| compound | case | theory | remark | electric quadrupole coupling constant C_Q of the ²H nucleus [MHz] | ηQ |
|---|---|---|---|---|---|
| a-InGaZnO4 | H atom (of a hydroxyl; nearest O at 0.980 and 1.90 Å; its O has Ga at 1.89 Å (which has 4 O), Zn at 2.14 Å (4 O), Zn at 2.43 Å (4 O)) at interstitial H (charge -1; as a hydroxyl; nearest metals Ga at 2.3 Å, Ga at 2.4 Å, Ga at 2.7 Å, Zn at 2.7 Å and Zn at 2.7 Å) | HSE06 on r2SCAN geometries | such values missed their lab check, which had only other elements; a learned potential made the glass; the structure isn't a minimum in HSE06; it may ionize in a larger cell; metals trap two of the electrons, and in HSE06 such forms are almost never as stable as charge +1; includes a lasting rearrangement of the glass | 0.253 | 0.08 |